an O vacancy near the interface of SiO2 on Si(001) (model 2), 0.3 Å into the amorphous SiO2 from interface 1, total charge 0, reaction: Si-Si + H2O → Si-OH + H-Si
functional: HSE06 + transition-state theory with a kT/h prefactor
remark: one path at one site in one model; the bonds that change differ from those named; not checked against measurements
order of magnitude, log10(k/s⁻¹), of the forward rate with zero-point vibrational energy correction at 125 °C: 10.4
order of magnitude, log10(k/s⁻¹), of the forward rate with zero-point vibrational energy correction at 400 °C: 11.7
log10 kr (s⁻¹, ZPE-corrected, T = 125 °C): -12.0
log10 kr (s⁻¹, ZPE-corrected, T = 400 °C): -1.6

SiO2 on Si0.75Ge0.25(001) strained to Si, Si dangling bond (backed by two Si and one Ge, a centre of the Pb family) near the interface, 0.9 Å into the Si0.75Ge0.25 from interface 1, total charge +1, reaction: Si-H + H on an anion → bare Si + H2
functional: HSE06 + transition-state theory with a kT/h prefactor
remark: one path at one site in one model; an end point may not be fully relaxed; the reactants have a lower arrangement; this method missed its lab check
order of magnitude, log10(k/s⁻¹), of the forward rate with zero-point vibrational energy correction at 125 °C: 6.3
order of magnitude, log10(k/s⁻¹), of the forward rate with zero-point vibrational energy correction at 400 °C: 9.3

Si dangling bond back-bonded to two N and one O near the Si4O5N2/Si(001) interface, 1.9 Å into the amorphous Si4O5N2 from interface 1, total charge 0, reaction: Si-H → bare Si + H on a nearby anion
functional: HSE06 + transition-state theory with a kT/h prefactor
remark: one path at one site in one model; not checked against measurements
order of magnitude, log10(k/s⁻¹), of the forward rate with zero-point vibrational energy correction at 125 °C: -28.7
order of magnitude, log10(k/s⁻¹), of the forward rate with zero-point vibrational energy correction at 400 °C: -11.5
log10 kr (s⁻¹, ZPE-corrected, T = 125 °C): 6.2
log10 kr (s⁻¹, ZPE-corrected, T = 400 °C): 9.2

dangling bond of C3≡Si• type near the SiO2 interface with both polar faces of 4H-SiC (model 2), 0.7 Å into the 4H-SiC from interface 1, the Si face, (0001), of 4H-SiC against SiO2, total charge 0, reaction: Si• + H2 → Si-H + H
functional: r2SCAN + transition-state theory with a kT/h prefactor
remark: one path at one site in one model; the same calculation in HSE06 missed its lab check
order of magnitude, log10(k/s⁻¹), of the forward rate with zero-point vibrational energy correction at 125 °C: 7.5
order of magnitude, log10(k/s⁻¹), of the forward rate with zero-point vibrational energy correction at 400 °C: 9.9

a Si dangling bond (backed by two Si and one O) near the interface of HfO2/SiO2 on Si(001), 0.5 Å into the Si from interface 4, the lower (001) face of Si against SiO2, total charge 0, reaction: Si• + H2 → Si-H + H
functional: LC-ωPBE + transition-state theory with a kT/h prefactor
remark: one path at one site in one model; the released atom ends up bonded, not free; the same calculation in HSE06 missed its lab check
order of magnitude, log10(k/s⁻¹), of the forward rate with zero-point vibrational energy correction at 125 °C: 2.2
order of magnitude, log10(k/s⁻¹), of the forward rate with zero-point vibrational energy correction at 400 °C: 6.8